Computed values

Within HSE06, a complex of Cu replacing Zn and Li replacing Zn in zinc oxide (ZnO) (charge -1, spin 1/2, about Cs symmetry, nucleus: Cu with 4 O at 1.86 to 2.02 Å, part of the defect and with the most spin) (remark: transition-metal guests' couplings missed their lab check; much of the isotropic part may be the PAW potential's error; the orbital term is left out, and may be large) is found to have a ⁶³Cu isotropic hyperfine constant of -187 MHz. Within DD-PBE0 on HSE06 geometries, Cu replacing Hf in hafnon (hafnium silicate) (charge +1, spin 2, about C1 symmetry, nucleus: Cu with 5 O at 1.93 to 2.06 Å, part of the defect and with the most spin) (remark: transition-metal guests' couplings missed their lab check; a lower, rearranged state exists; much of the isotropic part may be the PAW potential's error; the orbital term is left out, and may be large) is found to have a ⁶³Cu isotropic hyperfine constant of -142 MHz. Within PBEsol on HSE06 geometries, a complex of Sn replacing Si and a Cu interstitial defect in α-quartz silica [P3221] (charge 0, spin 1/2, about C1 symmetry, nucleus: Cu with 3 O at 1.97 to 2.05 Å, part of the defect, 3.0 Å from the atom with the most spin) (remark: transition-metal guests' couplings missed their lab check; this charge is never the stable one) is found to have a ⁶³Cu isotropic hyperfine constant of -26.9 MHz and a ⁶³Cu anisotropic hyperfine constant b (A∥ = a + 2b) of -12.6 MHz.